Simulation summary

breaking of the Si-Ge bond in a cluster model of SiGe, SiH2(GeH3)-GeH3, on reaction with HCl in the aqueous phase, 3 more waters included explicitly, 1 mol dm⁻³ etchant with its components already associated, proceeds directly with no adduct by ωB97M-V/C-PCM//B3LYP-D4 (remark: this method missed its lab check; rough, as its top isn't a saddle; ωB97M-V's barriers for Ge and SiGe are far above those from measured etch rates) → Gibbs energy barrier at 25 °C (largest rise from the reactants or any minimum reached first) 121.3 kJ/mol, log10 of the Eyring rate per bond in s⁻¹ (25 °C, 1 mol/L of preassociated etchant) -8.4
clean Ir(111), Cl atom (in Cl3Si; bonded to Si, and to Ir of the surface) of reacted SiCl4 (split into Cl3Si (on Ir) and Cl (on Ir)), θ = 0.98 nm⁻² by r²SCAN+rVV10 (remark: other products may be lower) → bond length Cl-Si 2.18 Å, bond length Cl-Ir (to the surface) 2.54 Å, height above the adsorbate-free surface's top heavy atom 2.6 Å
diamond-cubic Ge (Fd-3m), interstitial P by HSE06 (remark: a lower state may be missing; this method missed its lab check) → highest stable charge 1 e, lowest stable charge -1 e
gaseous NbBr, name: niobium monobromide by ωB97M-V//ωB97X-D3(BJ) (remark: a ground state's spin is unsure) → Nb 4d share of the extra electron's orbital in the relaxed anion 86 %, Br 4p share of the extra electron's orbital in the relaxed anion 6 %, share of the extra electron's orbital in the relaxed anion that lies outside the free atoms' occupied shells 7 %, root-mean-square radius of the extra electron's orbital in the relaxed anion 1.6 Å